DFT results

A (001)-oriented surface of Sr5Ca2 (space group #15) (10.6 Å film) was studied in r2SCAN, where its WF equals 2.57 eV.
Within LDA+U, CuMoO4-III (remark: not the ground state) is found to have a DOS near EF (about ±0.4 eV) of 0.010 states/eV per atom and a max. atomic spin moment ms of 0.683 μ_B.
CoPd2PtSe6 (space group #148) was studied in vdW-DF-C09, where its atomic volume equals 19.1 Å^3/atom.
Within MACE-MPA-0 (machine-learned potential), VHfNbC3 (space group #156) is found to have a compression modulus of 289 GPa.
Within OFR2, neutral Au_i in La4Pt3Au (space group #25) (32-atom cell) is found to have a DOS near EF (about ±0.4 eV) of 0.729 states/eV per atom.
Within PBEsol+DMFT, TaNb2Fe8Al (space group P3m1) is found to have a largest persistent d-electron local moment in the paramagnet of 0.878 μ_B and a maximum equal-time d-shell moment of 2.007 μ_B.
Within r2SCAN, a (010)-oriented surface of MnRh3Pt (space group #11) (5.7 Å film) (remark: not the ground state; doubtful) is found to have a WF of 4.81 eV.
A (110)-oriented surface of CrIr (space group #123) (5.6 Å film) was studied in PBEsol+SOC (remark: doubtful: the cells may be in different spin or electronic states, so their differences needn't come from the stated change), where its net magnetic moment μ equals 0.48 μB/atom.
MgZnAl4O8 (space group #38) was studied in PBEsol, where its electron band mass equals 0.38 mₑ.
A (010)-oriented surface of NaMn3O6 (space group #12) (12.6 Å film) was studied in MACE-MPA-0 (machine-learned potential), where its E_surf equals 1.10 J/m2.
Within PBEsol+SOC, GdCd3 (space group P63/mmc) is found to have a DOS near EF (about ±0.2 eV) of 0.792 states/eV per atom, a max. atomic spin moment ms of 6.802 μ_B and a largest magnitude of the atomic orbital moment μL of 0.075 μ_B.
A (10-10)-oriented surface of Mg3PdAl3Ge2 (space group #189) (11.7 Å film) was studied in MS-PBEl, where its DOS near EF (about ±0.2 eV) equals 0.279 states/eV per atom.
Cd_Zn (next to 4 Se) in Zn4SSe3 (space group #115) (1 in 16) was studied in DD-PBE0, where its calculated widest DOS gap near the Fermi level EF equals 2.479 eV and its calculated occupied-unoccupied gap equals 2.479 eV.
Neutral V_S (next to 3 Al and 1 Ga) in a sheet of GaAlS3 (20-atom cell) was studied in HSE06 (remark: doubtful), where its ionization potential equals 6.66 eV.
Within mTASK, a sheet of CdBr2 (space group P63mc) (1 layer) (remark: doubtful) is found to have a hole effective mass (harmonic mean over directions) of 1.163 mₑ.
Neutral V_Bi in Zr6TiBi2 (space group #157) (27-atom cell, from the pure elements) was studied in SCAN+rVV10 (remark: doubtful: it includes the strain energy of another functional's geometry), where its defect formation enthalpy ΔHf equals 3.73 eV.